| Compound | Space group | System | Method | Result |
|---|---|---|---|---|
| Ti2AuB2 | Cmmm | - | DFT-PBEsol | electronic density of states near the Fermi level (within about 0.2 eV) 0.378 states/eV per atom; G_H 137.8 GPa; E_VRH 338.9 GPa; ħω_p (directional average) 4.057 eV; orientation-averaged ρλ product 14.22 10⁻¹⁶ Ω m²; Poisson's ratio ν_H in the Hill approximation 0.230 |
| In2Rb | Imma | - | DFT-r2SCAN | electronic density of states near the Fermi level (within about 0.2 eV) 0.634 states/eV per atom |
| Ni2CuTa4 | Cmmm | - | DFT-HSE06 | electronic density of states near the Fermi level (within about 0.2 eV) 0.648 states/eV per atom |
| PbAuAs | P3m1 | using the AuSnAs cell parameters | LDA+SOC | electronic density of states near the Fermi level (within about 0.2 eV) 0.479 states/eV per atom; average Fermi velocity 9.183 10⁵ m/s |
| LiO8 | Cm | at 1.5 gigapascals | r2SCAN+D3(BJ) | electronic density of states near the Fermi level (within about 0.2 eV) 0.260 states/eV per atom |
| AuLiTe | F-43m | - | HSEsol | electronic density of states near the Fermi level (within about 0.2 eV) 0.008 states/eV per atom |
| ZnIr2V | P4/mmm | - | SCAN | electronic density of states near the Fermi level (within about 0.2 eV) 0.692 states/eV per atom; average Fermi velocity 5.275 10⁵ m/s |
| NbCo3Si4 | R3 | - | DFT-HSE06 | electronic density of states near the Fermi level (within about 0.2 eV) 0.495 states/eV per atom |
| GeTe2 | P-3m1 | - | rVV10 | electronic density of states near the Fermi level (within about 0.2 eV) 0.678 states/eV per atom |
| SnAu2Ba2As | P-6m2 | - | DFT-r2SCAN | electronic density of states near the Fermi level (within about 0.2 eV) 0.498 states/eV per atom; ħω_p (directional average) 3.057 eV; ω_p (basal plane) 3.724 eV; unscreened plasma frequency along c 0.550 eV; orientation-averaged ρλ product 31.79 10⁻¹⁶ Ω m²; ρλ perpendicular to the c-axis 22.15 10⁻¹⁶ Ω m² |
| Sn3Cu2 | P-3m1 | - | optB88-vdW | electronic density of states near the Fermi level (within about 0.2 eV) 0.395 states/eV per atom |
| TaHf3P4 | P3m1 | - | TM | electronic density of states near the Fermi level (within about 0.2 eV) 0.325 states/eV per atom |